First-principles data

formula, space group, case, theory, remark, result
TiMoAlN, P63mc, "V substituting for Mo, 1 in 8", r2SCAN+D3(BJ)-ATM+SOC, -, electronic density of states near the Fermi level (within about 0.4 eV) 0.539 states/eV per atom
monoclinic HfMoZr4N6, Pm, -, HISS, -, average volume per atom 11 A^3/atom
tetragonal Y4Ge2N, I4/mmm, "(001) slab, 22.6 Å thick layer", r2SCAN+rVV10, -, workfunction 2.8 eV
GeS2, I-42d, "Ru substituting for Ge, 1 in 10", HSE06, -, substitution energy 1.4 eV
rhombohedral LaIr2CoAl4, R-3m, "substitutional ruthenium on the iridium site, 1 of 8 replaced", GGA-PBEsol, -, electronic density of states near the Fermi level (within about 0.4 eV) 0.464 states/eV per atom
ScCuB, Cmcm, "neutral Sc vacancy, 30-atom cell", MS-B86bl, -, electronic density of states near the Fermi level (within about 0.4 eV) 0.397 states/eV per atom
cubic Fr2MoAgBr6, Fm-3m, -, HSE06, -, calculated largest gap near EF 2.123 eV; calculated highest occupied to lowest unoccupied eigenvalue gap 2.123 eV; highest spin moment of any atom 2.575 μB
rhombohedral TiCoPtAl, R3m, "substitutional scandium on the titanium site, 1 of 8 replaced", r²SCAN, doubtful, net μ_spin per cell 0.127 μB; highest spin moment of any atom 1.667 μB
orthorhombic Sc2Ga3AlN6, Cmmm, "(010) slab, 12.8 Å thick layer", r2SCAN+rVV10, -, E_vac − E_VBM 4.0 eV
IrNi6Cu, Fmmm, -, r²SCAN, -, lattice parameter along the a axis 5.036 Å; unit-cell parameter b 7.100 Å; c lattice constant 10.05 Å; density 11.24 g/cm³; mean nearest-neighbor separation 2.466 Å; average distance between Cu and its 12 nearest neighbours 2.527 Å
tetragonal GeO2, I-4, "substitutional nitrogen on the oxygen site (site 2 of 2), 1 of 24 replaced", HSE06, -, substitution energy 4.7 eV
monoclinic In4AlP2As3, Cm, "(010) slab, 6.3 Å thick layer", HISS, -, E_vac − E_VBM 5.8 eV